Simulation summary

monoclinic CuNb2O6 [P21/c] was studied in r2SCAN meta-GGA, where its vibrational Helmholtz energy A_vib at 50 K equals 69 meV atom⁻¹, its vibrational Helmholtz energy A_vib at 100 K equals 68 meV atom⁻¹, its vibrational Helmholtz energy A_vib at 200 K equals 60 meV atom⁻¹, its vibrational Helmholtz energy A_vib at 298 K equals 44 meV atom⁻¹, its vibrational Helmholtz energy A_vib at 600 K equals -38 meV atom⁻¹ and its vibrational Helmholtz energy A_vib at 1000 K equals -203 meV atom⁻¹.
MgInF5 [C2/c] was studied in r2SCAN meta-GGA, where its vibrational Helmholtz energy A_vib at 50 K equals 53 meV atom⁻¹, its vibrational Helmholtz energy A_vib at 100 K equals 51 meV atom⁻¹, its vibrational Helmholtz energy A_vib at 200 K equals 39 meV atom⁻¹, its vibrational Helmholtz energy A_vib at 298 K equals 18 meV atom⁻¹, its vibrational Helmholtz energy A_vib at 600 K equals -83 meV atom⁻¹ and its vibrational Helmholtz energy A_vib at 1000 K equals -275 meV atom⁻¹.
CuUO4 [P21/c] was studied in r2SCAN meta-GGA, where its vibrational Helmholtz energy A_vib at 50 K equals 59 meV atom⁻¹, its vibrational Helmholtz energy A_vib at 100 K equals 57 meV atom⁻¹, its vibrational Helmholtz energy A_vib at 200 K equals 45 meV atom⁻¹, its vibrational Helmholtz energy A_vib at 298 K equals 26 meV atom⁻¹, its vibrational Helmholtz energy A_vib at 600 K equals -71 meV atom⁻¹ and its vibrational Helmholtz energy A_vib at 1000 K equals -256 meV atom⁻¹.
Within r2SCAN meta-GGA, Zr3SnO8 [P-43m] is found to have a vibrational Helmholtz energy A_vib at 50 K of 69 meV atom⁻¹, a vibrational Helmholtz energy A_vib at 100 K of 68 meV atom⁻¹, a vibrational Helmholtz energy A_vib at 200 K of 60 meV atom⁻¹, a vibrational Helmholtz energy A_vib at 298 K of 44 meV atom⁻¹, a vibrational Helmholtz energy A_vib at 600 K of -38 meV atom⁻¹ and a vibrational Helmholtz energy A_vib at 1000 K of -202 meV atom⁻¹.
Ba4HfAs4 [P42/nmc] was studied in r²SCAN+rVV10, where its vibrational Helmholtz energy A_vib at 50 K equals 18 meV atom⁻¹, its vibrational Helmholtz energy A_vib at 100 K equals 11 meV atom⁻¹, its vibrational Helmholtz energy A_vib at 200 K equals -19 meV atom⁻¹, its vibrational Helmholtz energy A_vib at 298 K equals -61 meV atom⁻¹, its vibrational Helmholtz energy A_vib at 600 K equals -232 meV atom⁻¹ and its vibrational Helmholtz energy A_vib at 1000 K equals -520 meV atom⁻¹.
CaTi4O9 [P4/n] was studied in r2SCAN meta-GGA, where its vibrational Helmholtz energy A_vib at 50 K equals 74 meV atom⁻¹, its vibrational Helmholtz energy A_vib at 100 K equals 73 meV atom⁻¹, its vibrational Helmholtz energy A_vib at 200 K equals 65 meV atom⁻¹, its vibrational Helmholtz energy A_vib at 298 K equals 50 meV atom⁻¹, its vibrational Helmholtz energy A_vib at 600 K equals -29 meV atom⁻¹ and its vibrational Helmholtz energy A_vib at 1000 K equals -189 meV atom⁻¹.
Within r2SCAN meta-GGA, SrSeO4 [P21/c] is found to have a vibrational Helmholtz energy A_vib at 50 K of 69 meV atom⁻¹, a vibrational Helmholtz energy A_vib at 100 K of 66 meV atom⁻¹, a vibrational Helmholtz energy A_vib at 200 K of 54 meV atom⁻¹, a vibrational Helmholtz energy A_vib at 298 K of 34 meV atom⁻¹, a vibrational Helmholtz energy A_vib at 600 K of -63 meV atom⁻¹ and a vibrational Helmholtz energy A_vib at 1000 K of -246 meV atom⁻¹.
LiYS2 [R-3m] was studied in r2SCAN meta-GGA, where its vibrational Helmholtz energy A_vib at 50 K equals 36 meV atom⁻¹, its vibrational Helmholtz energy A_vib at 100 K equals 34 meV atom⁻¹, its vibrational Helmholtz energy A_vib at 200 K equals 19 meV atom⁻¹, its vibrational Helmholtz energy A_vib at 298 K equals -7 meV atom⁻¹, its vibrational Helmholtz energy A_vib at 600 K equals -126 meV atom⁻¹ and its vibrational Helmholtz energy A_vib at 1000 K equals -345 meV atom⁻¹.
Within r2SCAN meta-GGA, TiW7 [Im-3m] is found to have a vibrational Helmholtz energy A_vib at 50 K of 33 meV atom⁻¹, a vibrational Helmholtz energy A_vib at 100 K of 30 meV atom⁻¹, a vibrational Helmholtz energy A_vib at 200 K of 13 meV atom⁻¹, a vibrational Helmholtz energy A_vib at 298 K of -14 meV atom⁻¹, a vibrational Helmholtz energy A_vib at 600 K of -140 meV atom⁻¹ and a vibrational Helmholtz energy A_vib at 1000 K of -367 meV atom⁻¹.
LiY2Ti2O5S2 [Immm] was studied in r2SCAN meta-GGA, where its vibrational Helmholtz energy A_vib at 50 K equals 58 meV atom⁻¹, its vibrational Helmholtz energy A_vib at 100 K equals 57 meV atom⁻¹, its vibrational Helmholtz energy A_vib at 200 K equals 47 meV atom⁻¹, its vibrational Helmholtz energy A_vib at 298 K equals 30 meV atom⁻¹, its vibrational Helmholtz energy A_vib at 600 K equals -61 meV atom⁻¹ and its vibrational Helmholtz energy A_vib at 1000 K equals -239 meV atom⁻¹.
CaRe3(OH)3S4·3H2O [P-3] was studied in r²SCAN+rVV10, where its vibrational Helmholtz energy A_vib at 50 K equals 155 meV atom⁻¹, its vibrational Helmholtz energy A_vib at 100 K equals 154 meV atom⁻¹, its vibrational Helmholtz energy A_vib at 200 K equals 146 meV atom⁻¹, its vibrational Helmholtz energy A_vib at 298 K equals 132 meV atom⁻¹, its vibrational Helmholtz energy A_vib at 600 K equals 61 meV atom⁻¹ and its vibrational Helmholtz energy A_vib at 1000 K equals -80 meV atom⁻¹.
Within r2SCAN meta-GGA, CaZnAsF [P4/nmm] is found to have a vibrational Helmholtz energy A_vib at 50 K of 33 meV atom⁻¹, a vibrational Helmholtz energy A_vib at 100 K of 30 meV atom⁻¹, a vibrational Helmholtz energy A_vib at 200 K of 13 meV atom⁻¹, a vibrational Helmholtz energy A_vib at 298 K of -15 meV atom⁻¹, a vibrational Helmholtz energy A_vib at 600 K of -143 meV atom⁻¹ and a vibrational Helmholtz energy A_vib at 1000 K of -372 meV atom⁻¹.
Within r2SCAN meta-GGA, SrZnOS [Cmc21] is found to have a vibrational Helmholtz energy A_vib at 50 K of 42 meV atom⁻¹, a vibrational Helmholtz energy A_vib at 100 K of 39 meV atom⁻¹, a vibrational Helmholtz energy A_vib at 200 K of 24 meV atom⁻¹, a vibrational Helmholtz energy A_vib at 298 K of -1 meV atom⁻¹, a vibrational Helmholtz energy A_vib at 600 K of -119 meV atom⁻¹ and a vibrational Helmholtz energy A_vib at 1000 K of -333 meV atom⁻¹.
Within r²SCAN+U, inverse weberite MnVF5·2H2O is found to have a vibrational Helmholtz energy A_vib at 50 K of 134 meV atom⁻¹, a vibrational Helmholtz energy A_vib at 100 K of 132 meV atom⁻¹, a vibrational Helmholtz energy A_vib at 200 K of 123 meV atom⁻¹, a vibrational Helmholtz energy A_vib at 298 K of 107 meV atom⁻¹, a vibrational Helmholtz energy A_vib at 600 K of 24 meV atom⁻¹ and a vibrational Helmholtz energy A_vib at 1000 K of -133 meV atom⁻¹.
In4GeSb2Te [I-42m] was studied in r²SCAN+rVV10, where its vibrational Helmholtz energy A_vib at 50 K equals 21 meV atom⁻¹, its vibrational Helmholtz energy A_vib at 100 K equals 13 meV atom⁻¹, its vibrational Helmholtz energy A_vib at 200 K equals -15 meV atom⁻¹, its vibrational Helmholtz energy A_vib at 298 K equals -55 meV atom⁻¹, its vibrational Helmholtz energy A_vib at 600 K equals -221 meV atom⁻¹ and its vibrational Helmholtz energy A_vib at 1000 K equals -500 meV atom⁻¹.
chalcopyrite MgGeSb2 was studied in r²SCAN+rVV10, where its vibrational Helmholtz energy A_vib at 50 K equals 28 meV atom⁻¹, its vibrational Helmholtz energy A_vib at 100 K equals 22 meV atom⁻¹, its vibrational Helmholtz energy A_vib at 200 K equals -1 meV atom⁻¹, its vibrational Helmholtz energy A_vib at 298 K equals -35 meV atom⁻¹, its vibrational Helmholtz energy A_vib at 600 K equals -183 meV atom⁻¹ and its vibrational Helmholtz energy A_vib at 1000 K equals -438 meV atom⁻¹.
Sr3Al2Ge2 [Immm] was studied in r2SCAN meta-GGA, where its vibrational Helmholtz energy A_vib at 50 K equals 27 meV atom⁻¹, its vibrational Helmholtz energy A_vib at 100 K equals 22 meV atom⁻¹, its vibrational Helmholtz energy A_vib at 200 K equals 0.0 meV atom⁻¹, its vibrational Helmholtz energy A_vib at 298 K equals -33 meV atom⁻¹, its vibrational Helmholtz energy A_vib at 600 K equals -178 meV atom⁻¹ and its vibrational Helmholtz energy A_vib at 1000 K equals -430 meV atom⁻¹.
CsCrCl3 [C2/c] was studied in r²SCAN+U+rVV10, where its vibrational Helmholtz energy A_vib at 50 K equals 25 meV atom⁻¹, its vibrational Helmholtz energy A_vib at 100 K equals 19 meV atom⁻¹, its vibrational Helmholtz energy A_vib at 200 K equals -6 meV atom⁻¹, its vibrational Helmholtz energy A_vib at 298 K equals -42 meV atom⁻¹, its vibrational Helmholtz energy A_vib at 600 K equals -195 meV atom⁻¹ and its vibrational Helmholtz energy A_vib at 1000 K equals -458 meV atom⁻¹.
Within r2SCAN meta-GGA, NaTbGeO4 [Pnma] is found to have a vibrational Helmholtz energy A_vib at 50 K of 64 meV atom⁻¹, a vibrational Helmholtz energy A_vib at 100 K of 62 meV atom⁻¹, a vibrational Helmholtz energy A_vib at 200 K of 51 meV atom⁻¹, a vibrational Helmholtz energy A_vib at 298 K of 33 meV atom⁻¹, a vibrational Helmholtz energy A_vib at 600 K of -60 meV atom⁻¹ and a vibrational Helmholtz energy A_vib at 1000 K of -238 meV atom⁻¹.
Al2TiCl8 [C2/c] was studied in r²SCAN+U+rVV10, where its vibrational Helmholtz energy A_vib at 50 K equals 39 meV atom⁻¹, its vibrational Helmholtz energy A_vib at 100 K equals 34 meV atom⁻¹, its vibrational Helmholtz energy A_vib at 200 K equals 15 meV atom⁻¹, its vibrational Helmholtz energy A_vib at 298 K equals -15 meV atom⁻¹, its vibrational Helmholtz energy A_vib at 600 K equals -145 meV atom⁻¹ and its vibrational Helmholtz energy A_vib at 1000 K equals -377 meV atom⁻¹.
LiHgPS4 [I-4] was studied in r2SCAN meta-GGA, where its vibrational Helmholtz energy A_vib at 50 K equals 45 meV atom⁻¹, its vibrational Helmholtz energy A_vib at 100 K equals 40 meV atom⁻¹, its vibrational Helmholtz energy A_vib at 200 K equals 22 meV atom⁻¹, its vibrational Helmholtz energy A_vib at 298 K equals -5 meV atom⁻¹, its vibrational Helmholtz energy A_vib at 600 K equals -129 meV atom⁻¹ and its vibrational Helmholtz energy A_vib at 1000 K equals -350 meV atom⁻¹.
Sr2YSbO6 [R-3] was studied in r2SCAN meta-GGA, where its vibrational Helmholtz energy A_vib at 50 K equals 57 meV atom⁻¹, its vibrational Helmholtz energy A_vib at 100 K equals 55 meV atom⁻¹, its vibrational Helmholtz energy A_vib at 200 K equals 42 meV atom⁻¹, its vibrational Helmholtz energy A_vib at 298 K equals 22 meV atom⁻¹, its vibrational Helmholtz energy A_vib at 600 K equals -79 meV atom⁻¹ and its vibrational Helmholtz energy A_vib at 1000 K equals -269 meV atom⁻¹.
Within r2SCAN meta-GGA, Ca7Mg2N6 [C2/m] is found to have a vibrational Helmholtz energy A_vib at 50 K of 54 meV atom⁻¹, a vibrational Helmholtz energy A_vib at 100 K of 52 meV atom⁻¹, a vibrational Helmholtz energy A_vib at 200 K of 42 meV atom⁻¹, a vibrational Helmholtz energy A_vib at 298 K of 24 meV atom⁻¹, a vibrational Helmholtz energy A_vib at 600 K of -71 meV atom⁻¹ and a vibrational Helmholtz energy A_vib at 1000 K of -255 meV atom⁻¹.
Within r2SCAN meta-GGA, Cu2MgIn2S5 [Cm] is found to have a vibrational Helmholtz energy A_vib at 50 K of 37 meV atom⁻¹, a vibrational Helmholtz energy A_vib at 100 K of 33 meV atom⁻¹, a vibrational Helmholtz energy A_vib at 200 K of 14 meV atom⁻¹, a vibrational Helmholtz energy A_vib at 298 K of -14 meV atom⁻¹, a vibrational Helmholtz energy A_vib at 600 K of -142 meV atom⁻¹ and a vibrational Helmholtz energy A_vib at 1000 K of -371 meV atom⁻¹.
Within r2SCAN meta-GGA, monoclinic ZrO2 [P21/c] is found to have a vibrational Helmholtz energy A_vib at 50 K of 70 meV atom⁻¹, a vibrational Helmholtz energy A_vib at 100 K of 69 meV atom⁻¹, a vibrational Helmholtz energy A_vib at 200 K of 62 meV atom⁻¹, a vibrational Helmholtz energy A_vib at 298 K of 48 meV atom⁻¹, a vibrational Helmholtz energy A_vib at 600 K of -31 meV atom⁻¹ and a vibrational Helmholtz energy A_vib at 1000 K of -190 meV atom⁻¹.
GeSi3O8 [P3221] was studied in r2SCAN meta-GGA, where its vibrational Helmholtz energy A_vib at 50 K equals 99 meV atom⁻¹, its vibrational Helmholtz energy A_vib at 100 K equals 98 meV atom⁻¹, its vibrational Helmholtz energy A_vib at 200 K equals 91 meV atom⁻¹, its vibrational Helmholtz energy A_vib at 298 K equals 78 meV atom⁻¹, its vibrational Helmholtz energy A_vib at 600 K equals 10 meV atom⁻¹ and its vibrational Helmholtz energy A_vib at 1000 K equals -131 meV atom⁻¹.
Within r2SCAN meta-GGA, Ru3IrO8 [Immm] is found to have a vibrational Helmholtz energy A_vib at 50 K of 79 meV atom⁻¹, a vibrational Helmholtz energy A_vib at 100 K of 78 meV atom⁻¹, a vibrational Helmholtz energy A_vib at 200 K of 73 meV atom⁻¹, a vibrational Helmholtz energy A_vib at 298 K of 61 meV atom⁻¹, a vibrational Helmholtz energy A_vib at 600 K of -9 meV atom⁻¹ and a vibrational Helmholtz energy A_vib at 1000 K of -156 meV atom⁻¹.
Within r²SCAN+rVV10, Cd4TeS3 [R3m] is found to have a vibrational Helmholtz energy A_vib at 50 K of 27 meV atom⁻¹, a vibrational Helmholtz energy A_vib at 100 K of 21 meV atom⁻¹, a vibrational Helmholtz energy A_vib at 200 K of -4 meV atom⁻¹, a vibrational Helmholtz energy A_vib at 298 K of -40 meV atom⁻¹, a vibrational Helmholtz energy A_vib at 600 K of -193 meV atom⁻¹ and a vibrational Helmholtz energy A_vib at 1000 K of -455 meV atom⁻¹.
Ti3GaC2 MAX phase was studied in r2SCAN meta-GGA, where its vibrational Helmholtz energy A_vib at 50 K equals 69 meV atom⁻¹, its vibrational Helmholtz energy A_vib at 100 K equals 68 meV atom⁻¹, its vibrational Helmholtz energy A_vib at 200 K equals 60 meV atom⁻¹, its vibrational Helmholtz energy A_vib at 298 K equals 44 meV atom⁻¹, its vibrational Helmholtz energy A_vib at 600 K equals -38 meV atom⁻¹ and its vibrational Helmholtz energy A_vib at 1000 K equals -202 meV atom⁻¹.
Within r2SCAN meta-GGA, monoclinic Ba2MgSi2O7 is found to have a vibrational Helmholtz energy A_vib at 50 K of 77 meV atom⁻¹, a vibrational Helmholtz energy A_vib at 100 K of 75 meV atom⁻¹, a vibrational Helmholtz energy A_vib at 200 K of 65 meV atom⁻¹, a vibrational Helmholtz energy A_vib at 298 K of 48 meV atom⁻¹, a vibrational Helmholtz energy A_vib at 600 K of -38 meV atom⁻¹ and a vibrational Helmholtz energy A_vib at 1000 K of -206 meV atom⁻¹.
Sr3Si2B6O16 [P-1] was studied in r2SCAN meta-GGA, where its vibrational Helmholtz energy A_vib at 50 K equals 107 meV atom⁻¹, its vibrational Helmholtz energy A_vib at 100 K equals 106 meV atom⁻¹, its vibrational Helmholtz energy A_vib at 200 K equals 100 meV atom⁻¹, its vibrational Helmholtz energy A_vib at 298 K equals 89 meV atom⁻¹, its vibrational Helmholtz energy A_vib at 600 K equals 27 meV atom⁻¹ and its vibrational Helmholtz energy A_vib at 1000 K equals -105 meV atom⁻¹.
Within r2SCAN meta-GGA, Zn2SnGeN4 [Pmn21] is found to have a vibrational Helmholtz energy A_vib at 50 K of 72 meV atom⁻¹, a vibrational Helmholtz energy A_vib at 100 K of 70 meV atom⁻¹, a vibrational Helmholtz energy A_vib at 200 K of 62 meV atom⁻¹, a vibrational Helmholtz energy A_vib at 298 K of 46 meV atom⁻¹, a vibrational Helmholtz energy A_vib at 600 K of -37 meV atom⁻¹ and a vibrational Helmholtz energy A_vib at 1000 K of -201 meV atom⁻¹.